Computed values

PtFe8 in I4/mmm, interstitial F atom by r2SCAN meta-GGA => binding energy of one added F atom 0.36 eV, volume that one added F atom takes up 13.7 Å³, change of the cell's net moment with one F atom added 1.73 μB
AlHf2N MAX phase, interstitial F atom by r2SCAN meta-GGA => binding energy of one added F atom 3.39 eV, volume that one added F atom takes up 4.6 Å³, change of the cell's net moment with one F atom added 0.00 μB
CoGa2Al6 in P-62m, interstitial F by r2SCAN meta-GGA => binding energy of one added F atom 3.04 eV, volume that one added F atom takes up 15.5 Å³, change of the cell's net moment with one F atom added 0.00 μB
Pt2Co in I41/amd, interstitial F atom by r2SCAN meta-GGA => binding energy of one added F atom 0.13 eV, volume that one added F atom takes up 13.8 Å³, change of the cell's net moment with one F atom added 0.66 μB